Task: estimate the HSE06 result for neutral Co on the Mg site (Co_Mg) in MgCo6GaC2 in Fm-3m (40-atom cell).
Answer: density of states N(E) averaged over approximately E_F ± 0.4 eV 0.279 states/eV per atom, degree of spin polarisation around E_F -8.97 % and largest single-site spin moment (m_max) 2.490 μB

Task: estimate the PBEsol result for Mg substituting for Pd (Mg_Pd) in TaPd2 in Immm (1 in 18).
Answer: density of states N(E) averaged over approximately E_F ± 0.4 eV 0.567 states/eV per atom